Computed values

We ran DFT-HSE06 on NaBa4Ta3O12 in Im-3m (+4.5% shear strain between [110] and [001]) (remark: doubtful: the result may have an error that comes from the set-up or the analysis) and found that its mean electron mass is 0.76 electron masses.